First-principles data

When geikielite (MgTiO₃) (No. 148) (ε_[1-100] = -3.6%, uniaxial) is calculated with r2SCAN, the mean transverse strain is 1.075 %.
We ran r²SCAN+D3(BJ) on beta-As₂Te₃ (No. 166) (ε_[0001] = -1.5%, uniaxial) and found that its mean transverse strain is 0.287 %.
We ran r2SCAN on delafossite CuAlO₂ (No. 166) (ε_[0001] = -1%, uniaxial) and found that its mean transverse strain is 0.237 %.
When CoSn2 (I4/mcm) (+1.5% uniaxial strain along [110]) is calculated with r2SCAN, the mean transverse strain is -0.337 %.
We ran r2SCAN on rhombohedral LaAlO₃ (No. 167) (ε_[0001] = +1.6%, uniaxial) and found that its mean transverse strain is -0.293 %.
We ran r2SCAN on Be2SSe (P-4m2) (-0.8% uniaxial strain along [110]) and found that its mean transverse strain is 0.230 %.
We ran PBEsol on VCrIr₃Mn₃ (No. 187) (ε_[11-20] = +1%, uniaxial) and found that its mean transverse strain is -0.277 %.
We ran r2SCAN on Y₂FeZnC (No. 123) (ε_[110] = +3.6%, uniaxial) and found that its mean transverse strain is -1.032 %.
We ran r2SCAN on InGa5BAs7 (R3m) (+3% uniaxial strain along [0001]) and found that its mean transverse strain is -0.526 %.
We ran r2SCAN on K₂BaMo₂O₈ (No. 166) (ε_[1-100] = -1%, uniaxial) and found that its mean transverse strain is 0.306 %.
We ran r²SCAN+D3(BJ) on ordered WS₁.₅Te₀.₅ (No. 156) (ε_[11-20] = +1%, uniaxial) and found that its mean transverse strain is -0.184 %.
When ZnTe (No. 181) (ε_[0001] = +2.25%, uniaxial) is calculated with HSE06, the mean transverse strain is -0.684 %.
We ran r2SCAN on Ti2PtNiGe2 (R3m) (-2% uniaxial strain along [0001]) and found that its mean transverse strain is 0.549 %.
When AcScTeO₆ (No. 149) (ε_[0001] = -2%, uniaxial) is calculated with HSE06, the mean transverse strain is 0.496 %.
We ran r2SCAN on CsCu₂BiCl₆ (No. 148) (ε_[0001] = -3%, uniaxial) and found that its mean transverse strain is 1.261 %.
When HfZr₂Ru₃ (No. 123) (ε_[001] = -1.5%, uniaxial) is calculated with r2SCAN, the mean transverse strain is 0.320 %.
We ran r2SCAN on ScGaAlN3 (P3m1) (-0.5% uniaxial strain along [1-100]) and found that its mean transverse strain is 0.114 %.
When 10H-SiC (P3m1) (-1% uniaxial strain along [0001]) is calculated with r2SCAN, the mean transverse strain is 0.085 %.
When AcSBr (No. 129) (ε_[001] = +2.4%, uniaxial) is calculated with r2SCAN, the mean transverse strain is -0.479 %.
We ran HSE06 on KMg₄SbBi₂ (No. 123) (ε_[001] = +2.4%, uniaxial) and found that its mean transverse strain is -0.251 %.
When Y6WO12 (R-3) (-2.4% uniaxial strain along [0001]) is calculated with HSE06, the mean transverse strain is 0.667 %.
When CdSe (No. 160) (ε_[1-100] = -3%, uniaxial) is calculated with HSE06, the mean transverse strain is 1.045 %.
When Th₂N₂Se (No. 164) (ε_[1-100] = +2%, uniaxial) is calculated with r2SCAN, the mean transverse strain is -0.611 %.
When ilmenite-type ZnSnO₃ (No. 148) (ε_[0001] = +1.2%, uniaxial) is calculated with HSE06, the mean transverse strain is -0.234 %.